1. HfPd2Cu in I4/mmm: rVV10 average volume per atom 16.0 Å3/atom
2. TaTiCN in Imm2: MACE-MPA-0 (machine-learned potential) average volume per atom 10.8 Å3/atom